Simulation summary

[MACE-MPA-0 (machine-learned potential)] AuInAg2 (space group P4mm): energy of formation = -0.1 eV/atom
[r2SCAN] Ag7Sn (space group Fm-3m), +1.5% biaxial strain in the (111) plane, other dimensions held (remark: without LO-TO splitting): top optical phonon = 153 cm-1